{"compound": "Lu2H5", "space_group": "R-3m, no. 166", "method": "r2SCAN+rVV10", "volumetric mass density [g/cc]": 9.64, "ΔE vs. competing phases [meV per atom]": 35, "atomization energy per atom [eV/atom]": 3.69, "electronic density of states at the Fermi level N(EF) [per eV per atom]": 0.10}
{"compound": "NaYI4", "space_group": "P2/m, no. 10", "method": "r2SCAN, averaged at 300 K", "direction-averaged hole mass [m₀]": 1.37}
{"compound": "AcPdSn", "space_group": "Imm2, no. 44", "method": "r2SCAN meta-GGA", "formation energy from the elements [eV/atom]": -0.93}
{"compound": "Ba(N3)Cl", "space_group": "P21/m", "system": "gap: HSE06, wavelength: 589, thickness: 500", "method": "an independent-particle absorption spectrum (r2SCAN+rVV10, shifted to HSE06's gap)", "calculated absorption onset offset E_onset − Eg [eV]": 0.20, "polarization-dependent absorption edge shift [eV]": 0.47, "α(589 nm) [per μm]": 0.00, "maximum theoretical power conversion efficiency (PCE) of a solar absorber layer 500 nm thick [%]": 0.0, "index of refraction at 589 nm": 1.91, "birefringence value (Δn) at λ = 589 nm": 0.598}
{"compound": "Sc4BCl6", "space_group": "Pbam, no. 55", "method": "r2SCAN+rVV10", "formation energy from the elements [eV/atom]": -2.09}
{"compound": "Rb4Ba5W7O28", "space_group": "P-4, no. 81", "method": "r2SCAN meta-GGA", "formation energy from the elements [eV/atom]": -2.67}
{"compound": "Sm3GaN", "space_group": "Pm-3m, no. 221", "method": "r2SCAN meta-GGA", "volume per atom [Å³/atom]": 23.2}
{"compound": "KMnSb", "space_group": "P4/nmm", "method": "r2SCAN meta-GGA", "volumetric mass density [g/cc]": 4.03, "ΔE vs. competing phases [meV per atom]": -172, "atomization energy per atom [eV/atom]": 2.77}
{"compound": "KAu3S2", "space_group": "P-3m1", "method": "r2SCANh", "volume per atom [Å³/atom]": 27.5}
{"compound": "MgCd", "space_group": "Pm-3m, no. 221", "method": "r2SCAN+rVV10", "net spin moment [Bohr magnetons per atom]": 0.00}
{"compound": "KNaNb2O6", "space_group": "Cm", "method": "GW (G0W0@r2SCAN)", "calculated Eg [eV]": 3.50}
{"compound": "PO2", "space_group": "Cc", "method": "HSE06 hybrid DFT", "volume per atom [Å³/atom]": 14.9}